DFT results

According to HSE06+SOC, Ge2S2Te (Cc) has a thermoelectric power of the undoped crystal at 900 K of 26 uV/K.